Simulation summary

1. cubic BN in F-43m, C$_{\mathrm{i}}$ defect, charge -1, 1 unpaired electron, no free-carrier scattering, 1e20 defects/cm³, 300 K, relaxation-time approximation: PBEsol (partly with r2SCAN force constants) + T-matrix and Boltzmann transport (remark: the same calculation in r2SCAN missed its lab check on dopants that give free carriers; the defect's scattering is probably a little low; leaves out scattering by the defect's spin or reorientation; from a small supercell, whose images affect the defect strongly) upper cutoff frequency for 50% of the cumulative phonon thermal conductivity 6.4 THz, phonon mean free path ℓ at which the normalised accumulated κ is 50% 190 nm
2. zinc-blende InP, As$_{\mathrm{In}}$ defect, charge +1, 1 unpaired electron, no free-carrier scattering, 1e20 defects/cm³, 300 K, relaxation-time approximation: HSE06 (partly with r2SCAN force constants) + T-matrix and Boltzmann transport (remark: the same calculation in r2SCAN missed its lab check on dopants that give free carriers; the defect's scattering is probably a little low; leaves out scattering by the defect's spin or reorientation; from a small supercell, whose images affect the defect strongly) upper cutoff frequency for 50% of the cumulative phonon thermal conductivity 0.92 THz, phonon mean free path ℓ at which the normalised accumulated κ is 50% 360 nm
3. rhombohedral ZnInGaO$_4$ in R3m, Mn$_{\mathrm{Ga}}$ defect, ordered model, neutral, 4 unpaired electrons, 1e20 defects/cm³, 300 K, relaxation-time approximation: r2SCAN + T-matrix and Boltzmann transport (remark: this method missed its lab check; leaves out scattering by the defect's spin or reorientation; the real, disordered material conducts heat much less well) upper cutoff frequency for 50% of the cumulative phonon thermal conductivity 1.8 THz, phonon mean free path ℓ at which the normalised accumulated κ is 50% 160 nm
4. diamond-cubic Ge, Pt$_{\mathrm{i}}$ defect, neutral, 1e20 defects/cm³, 300 K, relaxation-time approximation: r2SCAN + T-matrix and Boltzmann transport (remark: this method missed its lab check) upper cutoff frequency for 50% of the cumulative phonon thermal conductivity 1.3 THz, phonon mean free path ℓ at which the normalised accumulated κ is 50% 330 nm
5. β-Ga$_2$O$_3$ in C2/m, Pd$_{\mathrm{Ga}}$ defect, octahedral Ga site, charge +1, no free-carrier scattering, 1e20 defects/cm³, 300 K, relaxation-time approximation: r2SCAN + T-matrix and Boltzmann transport (remark: this method missed its lab check on dopants that give free carriers; the defect's scattering is probably a little low) upper cutoff frequency for 50% of the cumulative phonon thermal conductivity 2.2 THz, phonon mean free path ℓ at which the normalised accumulated κ is 50% 83 nm
6. MgO in Fm-3m, interstitial Zn, neutral, 1e20 defects/cm³, 300 K, relaxation-time approximation: HSE06 (partly with r2SCAN force constants) + T-matrix and Boltzmann transport (remark: the same calculation in r2SCAN missed its lab check) upper cutoff frequency for 50% of the cumulative phonon thermal conductivity 5.6 THz, phonon mean free path ℓ at which the normalised accumulated κ is 50% 18 nm
7. rutile GeO$_2$ in P4$_2$/mnm, W$_{\mathrm{Ge}}$ defect, charge +2, no free-carrier scattering, 1e20 defects/cm³, 300 K, relaxation-time approximation: r2SCAN + T-matrix and Boltzmann transport (remark: this method missed its lab check on dopants that give free carriers; the defect's scattering is probably a little low) upper cutoff frequency for 50% of the cumulative phonon thermal conductivity 4.0 THz, phonon mean free path ℓ at which the normalised accumulated κ is 50% 42 nm
8. wurtzite ZnO in P6$_3$mc, Cr$_{\mathrm{Zn}}$ defect, charge +1, 3 unpaired electrons, no free-carrier scattering, 1e20 defects/cm³, 300 K, relaxation-time approximation: r2SCAN + T-matrix and Boltzmann transport (remark: this method missed its lab check on dopants that give free carriers; the defect's scattering is probably a little low; leaves out scattering by the defect's spin or reorientation) upper cutoff frequency for 50% of the cumulative phonon thermal conductivity 2.3 THz, phonon mean free path ℓ at which the normalised accumulated κ is 50% 62 nm
9. rutile SnO2 in P42/mnm, La on Sn's site, charge -1, no free-carrier scattering, 1e20 defects/cm³, 300 K, relaxation-time approximation: r2SCAN + T-matrix and Boltzmann transport (remark: this method missed its lab check on dopants that give free carriers; the defect's scattering is probably a little low) upper cutoff frequency for 50% of the cumulative phonon thermal conductivity 2.8 THz, phonon mean free path ℓ at which the normalised accumulated κ is 50% 60 nm
10. zinc-blende GaAs in F-43m, interstitial Mn, charge +2, 5 unpaired electrons, no free-carrier scattering, 1e20 defects/cm³, 300 K, relaxation-time approximation: PBEsol (partly with r2SCAN force constants) + T-matrix and Boltzmann transport (remark: the same calculation in r2SCAN missed its lab check on dopants that give free carriers; the defect's scattering is probably a little low; leaves out scattering by the defect's spin or reorientation) upper cutoff frequency for 50% of the cumulative phonon thermal conductivity 1.4 THz, phonon mean free path ℓ at which the normalised accumulated κ is 50% 260 nm
11. wurtzite InN in P63mc, Si on In's site, charge +1, no free-carrier scattering, 1e20 defects/cm³, 300 K, relaxation-time approximation: HSE06 (partly with r2SCAN force constants) + T-matrix and Boltzmann transport (remark: the same calculation in r2SCAN missed its lab check on dopants that give free carriers; the defect's scattering is probably a little low) upper cutoff frequency for 50% of the cumulative phonon thermal conductivity 1.6 THz, phonon mean free path ℓ at which the normalised accumulated κ is 50% 490 nm
12. monoclinic HfO$_2$, As$_{\mathrm{O}}$ defect, threefold O site, charge +1, As relaxed off the site, like an interstitial beside a vacancy, no free-carrier scattering, 1e20 defects/cm³, 300 K, relaxation-time approximation: HSE06 (partly with r2SCAN force constants) + T-matrix and Boltzmann transport (remark: the same calculation in r2SCAN missed its lab check on dopants that give free carriers; the defect's scattering is probably a little low; the host's anharmonic force constants fit less well than usual) upper cutoff frequency for 50% of the cumulative phonon thermal conductivity 2.2 THz, phonon mean free path ℓ at which the normalised accumulated κ is 50% 27 nm
13. wurtzite AlN, Pt$_{\mathrm{Al}}$ defect, charge +1, 2 unpaired electrons, no free-carrier scattering, 1e20 defects/cm³, 300 K, relaxation-time approximation: r2SCAN + T-matrix and Boltzmann transport (remark: this method missed its lab check on dopants that give free carriers; the defect's scattering is probably a little low; leaves out scattering by the defect's spin or reorientation) upper cutoff frequency for 50% of the cumulative phonon thermal conductivity 6.7 THz, phonon mean free path ℓ at which the normalised accumulated κ is 50% 62 nm
14. sapphire (Al$_2$O$_3$), H$_{\mathrm{O}}$ defect, charge -2, 1 unpaired electron, H relaxed off the site, like an interstitial beside a vacancy, no free-carrier scattering, 1e20 defects/cm³, 300 K, relaxation-time approximation: PBEsol (partly with r2SCAN force constants) + T-matrix and Boltzmann transport (remark: the same calculation in r2SCAN missed its lab check on dopants that give free carriers; the defect's scattering is probably a little low; leaves out scattering by the defect's spin or reorientation) upper cutoff frequency for 50% of the cumulative phonon thermal conductivity 4.6 THz, phonon mean free path ℓ at which the normalised accumulated κ is 50% 27 nm
15. wurtzite GaN in P6$_3$mc, Fe$_{\mathrm{i}}$ defect, charge +2, 4 unpaired electrons, no free-carrier scattering, 1e20 defects/cm³, 300 K, relaxation-time approximation: PBEsol (partly with r2SCAN force constants) + T-matrix and Boltzmann transport (remark: the same calculation in r2SCAN missed its lab check on dopants that give free carriers; the defect's scattering is probably a little low; leaves out scattering by the defect's spin or reorientation) upper cutoff frequency for 50% of the cumulative phonon thermal conductivity 1.7 THz, phonon mean free path ℓ at which the normalised accumulated κ is 50% 1100 nm
16. bixbyite In$_2$O$_3$ in Ia-3, B$_{\mathrm{O}}$ defect, charge +5, B relaxed off the site, like an interstitial beside a vacancy, no free-carrier scattering, 1e20 defects/cm³, 300 K, relaxation-time approximation: HSE06 (partly with r2SCAN force constants) + T-matrix and Boltzmann transport (remark: the same calculation in r2SCAN missed its lab check on dopants that give free carriers; the defect's scattering is probably a little low) upper cutoff frequency for 50% of the cumulative phonon thermal conductivity 1.2 THz, phonon mean free path ℓ at which the normalised accumulated κ is 50% 160 nm
17. β-Si$_3$N$_4$, As$_{\mathrm{N}}$ defect, 6h N site, charge -2, As relaxed off the site, no free-carrier scattering, 1e20 defects/cm³, 300 K, relaxation-time approximation: r2SCAN + T-matrix and Boltzmann transport (remark: this method missed its lab check on dopants that give free carriers; the defect's scattering is probably a little low; may not be converged in the phonon mesh; this method makes the pure crystal's conductivity far too high) upper cutoff frequency for 50% of the cumulative phonon thermal conductivity 2.5 THz, phonon mean free path ℓ at which the normalised accumulated κ is 50% 400 nm